At the r2SCAN on r2SCAN+rVV10 geometries level, the reaction Si-Si + NH3 → Si-NH2 + H-Si of one molecule with one Si-Si bond in a-SiOₓ (x = 1.5, Si₄₄O₆₆ model) (at one 2.29 Å bond picked as typical, with the attacked Si bonded to 2 O and 2 Si, and the leaving Si to 1 O and 3 Si at angles of 101°, 104° and 110° to the bond) (remark: the same calculation in r2SCAN+rVV10 missed its lab check on reaction energies; the glass is a bond-switching model) shows an energy change on reaction, starting from the free gas and the gas-free glass (negative when favoured) of 0.88 eV.
At the PBEsol on rescaled r2SCAN geometries level, a freestanding 1.78 nm (110) film of cubic Mo in No. 229 (8 atomic layers) shows a Fermi-level DOS per atom of 0.708 states/(eV atom).
At the transition-state theory on HSE06-D3(BJ)//r2SCAN+rVV10 level, the reaction O-Si(OEt)3* + H2O → O-Si(OH)(OEt)2* + EtOH (co-reactant's ligand exchange; following O-H* + Si(OEt)4 → O-Si(OEt)3* + EtOH; the grafted Si is bonded to one O of the surface) on non-crystalline InGaZnO₄ with 6.9 surface OH per nm² (1.16 nm² cell) (remark: r2SCAN+rVV10 missed its lab check on barriers; one patch of a glass that a learned potential made; the barrier may be largely the molecule's release from another site) shows a log10 of the surface reaction rate constant in s⁻¹, starting from the adsorbed state, at 300 °C of 1.0 and a log10 of the surface reaction rate constant in s⁻¹, starting from the adsorbed state, at 400 °C of 2.7.
According to LDA, rutile TiO₂ ((101) film strained 25% of the way to the lattice of IrO2, space group P21/c, the ideal rutile cell's axes, single domain at 0 K and fixed strain) (remark: the same calculation in r2SCAN+rVV10 missed its lab check; functionals disagree over twofold along one direction; undoped rutile TiO2 comes out much too soft) has an average total (electronic + ionic) dielectric constant of 229, a static ε_r perpendicular to the film surface of 286, an ε_a(0) of 198, a static ε_r along b of 177 and a static relative permittivity along the c axis of 313.